Calculated properties

When MgCd2Zn5O8 (space group Pm) is calculated with r2SCAN, the mean atomic volume is 13 Å^3/atom. When the (11-20) surface of FeCo5Pd2 (space group P3m1) (5.1 Å film) is calculated with PBEsol, the surface energy is 2.3 J m-2. We ran rVV10 on a freestanding sheet of Ti2Sn3S4Se6 (space group Cm, No. 8) (layer count 1) and found that its formation enthalpy is -0.6 eV/atom. When barium platinate (space group C2/m, No. 12) is calculated with PBEsol, the mean atomic volume is 15 Å^3/atom. When strontium selenate(001) (space group I4_1/a, No. 88) (t_film = 6.1 Å) is calculated with GW (G₀W₀@r2SCAN), the computed lowest direct band-gap energy E_dir is 7.827 eV. When VNbO4 (space group C2/m, No. 12) is calculated with PBEsol, the softest optical mode frequency at q = 0 (negative if unstable) is 91.94 1/cm. We ran r2SCAN+D3(BJ) on the (10-10) surface of ScIrSn (space group P-62m) (6.5 Å film) and found that its surface energy is 2.0 J m-2. When Zr3PtNi2Zn3(10-10) (space group P-62m, No. 189) (t_film = 6.0 Å) is calculated with PBEsol, the surface energy is 2.3 J m-2. When Ca4Ag2InGa (space group R-3m, No. 166) is calculated with PBEsol, the near-Fermi-level density of states (DOS, window half-width ≈ 0.4 eV) is 0.632 states/eV per atom. We ran TASK on IrAsTe(010) (space group Pca2_1, No. 29) (t_film = 6.2 Å) and found that its CBM depth below vacuum is 3.9 eV. When Rh_Sb^{0} in RhGaSb (space group F-43m, No. 216) (24-atom host supercell) is calculated with r2SCAN, the near-Fermi-level density of states (DOS, window half-width ≈ 0.4 eV) is 0.445 states/eV per atom. We ran r2SCAN on SnZnO2(001) (space group P-1, No. 2) (t_film = 4.4 Å) and found that its computed band gap is 2.6 eV. When Sc5ZrRh4(110) (space group P4/mmm, No. 123) (t_film = 6.8 Å) is calculated with PBEsol, the surface energy is 1.7 J m-2. We ran r2SCAN on Ta4NbIr5(110) (space group P4/mmm, No. 123) (t_film = 8.1 Å) and found that its surface energy is 3.1 J m-2. When Va_Sr^{0} in Sr2PtH4 (space group I4/mmm, No. 139) (35-atom supercell, referenced to the pure elements) is calculated with LDA (remark: doubtful: it includes the strain energy of another functional's geometry), the defect formation enthalpy ΔH_f is 5.4 eV. We ran PBEsol on the (001) surface of MgIn8 (space group I4/mmm) (9.8 Å film) (remark: doubtful) and found that its near-Fermi-level density of states (DOS, window half-width ≈ 0.2 eV) is 0.388 states/eV per atom.